According to HSE06, Zr2GaN (space group R3m) (remark: doubtful: it includes the strain energy of another functional's geometry) has a ΔEf of -1.23 eV/atom.
According to r2SCAN+SOC, Ba2TaN3 (space group C2/c) (remark: doubtful: it includes the strain energy of another functional's geometry) has a ΔEf of -1.32 eV/atom.
According to rVV10, LaRhAsF (space group P4/nmm) (remark: doubtful: it includes the strain energy of another functional's geometry) has a ΔEf of -2.04 eV/atom.
At the r2SCAN level, PdAuAg (space group C2) shows a ΔEf of -0.12 eV/atom.
At the r2SCAN+SOC level, Nb2S (space group C2/m) (remark: doubtful: it includes the strain energy of another functional's geometry) shows a ΔEf of -0.80 eV/atom.
According to r2SCAN, LaVN2 (space group P3121) (remark: doubtful: it includes the strain energy of another functional's geometry) has a ΔEf of -1.44 eV/atom.
At the PET-OMat-S (machine-learned potential) level, Fe9Al2In10 (space group C2) shows a ΔEf of 0.07 eV/atom.
At the r2SCAN level, Na2CdSiSe3S (space group Cm) shows a ΔEf of -0.96 eV/atom.